DFT results

| Formula | Space group | Theory | Result |
|---|---|---|---|
| Zn₂As | P4/nmm, No. 129 | r2SCAN | mean density of states in a window of roughly ±0.2 eV centred on E_F 0.304 states/eV per atom; free-carrier plasma energy averaged over all directions 6.705 eV; ω_p (basal plane) 7.007 eV; unscreened plasma frequency along c 6.057 eV; direction-averaged ρλ 11.38 10⁻¹⁶ Ω m²; (ρλ)_ab 10.75 10⁻¹⁶ Ω m² |
| GaMg₃C | Pm3̄m, No. 221 | PBEsol | free-carrier plasma energy averaged over all directions 5.833 eV; direction-averaged ρλ 12.00 10⁻¹⁶ Ω m²; Poisson's ratio (Voigt–Reuss–Hill average) 0.233; longitudinal acoustic velocity (polycrystalline average) 6.371 km s⁻¹; transverse wave speed c_T in a polycrystalline solid 3.760 km s⁻¹; elastic Debye temperature θ_D 485.1 K |